Simulation summary

Ir5Rh4 in #71
functional: hybrid DFT (HSE06)
calculated band gap: 0.00 eV